Simulation summary

Task: estimate the HSE06 hybrid DFT result for Ga2NAs (P3m1).
Answer: volume 16.7 Å³ per atom

Q: What does vdW-DF2 give for FeB-type TiSi (Pnma)?
A: The volume is 15.7 Å³ per atom.

Task: estimate the PET-OMAD-S (machine-learned potential) result for Ag<sub>2</sub>CuAsTe<sub>4</sub> (I-4, No. 82) (-1% biaxial strain in the (110) plane).
Answer: volume 28.7 Å³ per atom

Task: estimate the MS1 result for YScO<sub>2</sub>H<sub>2</sub> (P-4m2, No. 115).
Answer: volume 11.1 Å³ per atom

Q: What does r2SCAN+SOC give for ordered RbHgTe<sub>0.5</sub>Se<sub>0.5</sub> (C2/m, No. 12)?
A: The volume is 43.5 Å³ per atom.

Q: What does PET-OMat-S+D3(BJ) (machine-learned potential) give for CdZn2Se3 (P3m1)?
A: The volume is 24.6 Å³ per atom.

Q: What does DFT (PBEsol) give for Na<sub>3</sub>VO<sub>8</sub> (I-42m, No. 121)?
A: The volume is 11.6 Å³ per atom.

Q: What does HSE06 hybrid DFT give for ZnTl<sub>2</sub>SnAs<sub>4</sub> (I-42m, No. 121)?
A: The volume is 27.9 Å³ per atom.